Calculated properties

1. bare Au(111), ordered monolayer of the phosphonic acid C4H11O3P (R-PO(OH)2 → RPO3H* + ½ H2, R = butyl), 3.92 molecules per nm², 2 per cell: r²SCAN+rVV10 on rev-vdW-DF2 geometries (remark: not checked against measurements; without the herringbone reconstruction) energy change per molecule on reaction of the gas with the uncoated surface (negative if energy is released) -0.81 eV, bare-substrate work function 5.30 eV
2. bare (110)-oriented tungsten surface, ordered monolayer of the carboxylic acid C13H10O2 (R-COOH → RCOO* + ½ H2, R = biphenyl-4-yl), 4.72 molecules per nm², 2 per cell: BEEF-vdW on rev-vdW-DF2 geometries (remark: not checked against measurements) energy change per molecule on reaction of the gas with the uncoated surface (negative if energy is released) -2.33 eV, bare-substrate work function 5.06 eV
3. clean (-111) surface of monoclinic HfO2, ordered monolayer of the phosphonic acid C12H11O3P (R-PO(OH)2 → RPO3H* + H*, R = biphenyl-4-yl, H* on a surface anion), 2.29 molecules per nm², 1 per cell: r²SCAN+rVV10 on rev-vdW-DF2 geometries (remark: not checked against measurements) energy change per molecule on reaction of the gas with the uncoated surface (negative if energy is released) -4.27 eV
4. clean Cu2O(111), ordered monolayer of the sulfonic acid C10H5F17O3S (R-SO3H → RSO3* + H*, R = 1H,1H,2H,2H-perfluorodecyl, H* on a surface anion), 2.15 molecules per nm², 2 per cell: optB88-vdW on rev-vdW-DF2 geometries (remark: not checked against measurements; a non-stoichiometric surface may be more stable; includes a rearrangement of the surface) energy change per molecule on reaction of the gas with the uncoated surface (negative if energy is released) -3.26 eV
5. bare Co(0001), ordered monolayer of the sulfonic acid C4H10O3S (R-SO3H → RSO3* + ½ H2, R = butyl), 3.81 molecules per nm², 1 per cell: rev-vdW-DF2 (remark: not checked against measurements) energy change per molecule on reaction of the gas with the uncoated surface (negative if energy is released) -1.50 eV, energy change per unit area on reaction of the gas with the uncoated surface (negative if energy is released) -5.7 eV/nm², bare-substrate work function 5.22 eV
6. pristine α-Al2O3(0001), ordered monolayer of the phosphonic acid C6H6F9O3P (R-PO(OH)2 → RPO3H* + H*, R = 1H,1H,2H,2H-perfluorohexyl, H* on a surface anion), 2.56 molecules per nm², 1 per cell: optB88-vdW on rev-vdW-DF2 geometries (remark: not checked against measurements; protons moved, so the layer isn't quite the equation's product; includes a rearrangement of the surface) energy change per molecule on reaction of the gas with the uncoated surface (negative if energy is released) -5.08 eV
7. bare (100)-oriented copper surface, ordered monolayer of the phosphonic acid C12H27O3P (R-PO(OH)2 → RPO3H* + ½ H2, R = dodecyl), 5.26 molecules per nm², 2 per cell: rev-vdW-DF2 (remark: not checked against measurements; a proton has passed between the heads, so the equation gives their average form) energy change per molecule on reaction of the gas with the uncoated surface (negative if energy is released) -2.64 eV, energy change per unit area on reaction of the gas with the uncoated surface (negative if energy is released) -13.9 eV/nm²
8. bare (110)-oriented molybdenum surface, ordered monolayer of the thiol C11H22S (R-SH → RS* + ½ H2, R = undec-10-enyl), 4.77 molecules per nm², 1 per cell: rev-vdW-DF2 (remark: not checked against measurements) energy change per molecule on reaction of the gas with the uncoated surface (negative if energy is released) -3.30 eV, energy change per unit area on reaction of the gas with the uncoated surface (negative if energy is released) -15.7 eV/nm², bare-substrate work function 4.83 eV
9. bare (111)-oriented silver surface, ordered monolayer of the thiol C8H18S (R-SH → RS* + ½ H2, R = octyl), 5.56 molecules per nm², 2 per cell: rev-vdW-DF2 (remark: not checked against measurements; without the metal adatoms that real thiolates bind) energy change per molecule on reaction of the gas with the uncoated surface (negative if energy is released) -1.27 eV, energy change per unit area on reaction of the gas with the uncoated surface (negative if energy is released) -7.0 eV/nm²
10. bare anatase TiO2(101), ordered monolayer of the carboxylic acid C3H6O2 (R-COOH → RCOO* + H*, R = ethyl, H* on a surface anion), 5.17 molecules per nm², 2 per cell: rev-vdW-DF2 (remark: not checked against measurements; protons moved, so the layer isn't quite the equation's product) energy change per molecule on reaction of the gas with the uncoated surface (negative if energy is released) -1.33 eV, energy change per unit area on reaction of the gas with the uncoated surface (negative if energy is released) -6.9 eV/nm²
11. bare (111)-oriented rhodium surface, ordered monolayer of the thiol C18H38S (R-SH → RS* + ½ H2, R = octadecyl), 5.36 molecules per nm², 1 per cell: BEEF-vdW on rev-vdW-DF2 geometries (remark: not checked against measurements) energy change per molecule on reaction of the gas with the uncoated surface (negative if energy is released) -2.75 eV, bare-substrate work function 5.37 eV
12. bare Ta(110), ordered monolayer of the phosphonic acid C6H7O3P (R-PO(OH)2 → RPO3H* + ½ H2, R = phenyl), 3.72 molecules per nm², 2 per cell: r²SCAN+rVV10 on rev-vdW-DF2 geometries (remark: not checked against measurements) energy change per molecule on reaction of the gas with the uncoated surface (negative if energy is released) -3.63 eV, bare-substrate work function 5.00 eV
13. bare TiN(100), ordered monolayer of the thiol C2H6S (R-SH → RS* + ½ H2, R = ethyl), 3.2 molecules per nm², 2 per cell: optB88-vdW on rev-vdW-DF2 geometries (remark: not checked against measurements) energy change per molecule on reaction of the gas with the uncoated surface (negative if energy is released) -1.38 eV
14. hydrogen-terminated silicon (100) 2×1 surface with one hydrogen atom on every dimer atom, ordered monolayer of the alkene C14H28 (Si-H* + R-CH=CH2 → Si-CH2CH2R*, R = dodecyl), 3.38 molecules per nm², 2 per cell: optB88-vdW on rev-vdW-DF2 geometries (remark: not checked against measurements) energy change per molecule on reaction of the gas with the uncoated surface (negative if energy is released) -2.81 eV
15. bare (0001)-oriented ruthenium surface, ordered monolayer of the thiol C11H22S (R-SH → RS* + ½ H2, R = undec-10-enyl), 4.54 molecules per nm², 2 per cell: BEEF-vdW on rev-vdW-DF2 geometries (remark: not checked against measurements) energy change per molecule on reaction of the gas with the uncoated surface (negative if energy is released) -2.31 eV, bare-substrate work function 5.23 eV
16. clean (001) surface of monoclinic WO3, ordered monolayer of the sulfonic acid C4H10O3S (R-SO3H → RSO3* + H*, R = butyl, H* on a surface anion), 1.84 molecules per nm², 1 per cell: rev-vdW-DF2 (remark: not checked against measurements; protons moved, so the layer isn't quite the equation's product) energy change per molecule on reaction of the gas with the uncoated surface (negative if energy is released) -1.65 eV, energy change per unit area on reaction of the gas with the uncoated surface (negative if energy is released) -3.0 eV/nm²